Computed values

Ti7Ru (space group I4/mmm) by PBEsol => D(E) averaged from about 0.2 eV below to about 0.2 eV above E$_{F}$ 1.706 states/eV per atom